Computed values

[DFT-PBEsol] Ga2AlNAs2 [I-4m2], ε_biax = -1% in the (001) plane (remark: without LO-TO splitting): highest-frequency Γ mode without LO–TO splitting = 466 cm^-1
[DFT-r2SCAN] NiGa2 [P-3m1] (remark: without LO-TO splitting): highest-frequency Γ mode without LO–TO splitting = 244 cm^-1
[DFT-r2SCAN] B2 VMn (remark: without LO-TO splitting): highest-frequency Γ mode without LO–TO splitting = 270 cm^-1
[PET-OMAD-S (machine-learned potential)] SnSi3 [R3m] (remark: without LO-TO splitting): highest-frequency Γ mode without LO–TO splitting = 453 cm^-1
[PET-OMAD-S (machine-learned potential)] Cr2B [I4/mcm] (remark: without LO-TO splitting): highest-frequency Γ mode without LO–TO splitting = 628 cm^-1
[PET-OMAD-S (machine-learned potential)] HfTi2N3 [I4/mmm] (remark: without LO-TO splitting): highest-frequency Γ mode without LO–TO splitting = 599 cm^-1
[MACE-MPA-0 (machine-learned potential)] RhNiTi2 [P4/mmm] (remark: without LO-TO splitting): highest-frequency Γ mode without LO–TO splitting = 261 cm^-1
[DFT-PBEsol] LiNbO2 [P63/mmc] (remark: without LO-TO splitting): highest-frequency Γ mode without LO–TO splitting = 704 cm^-1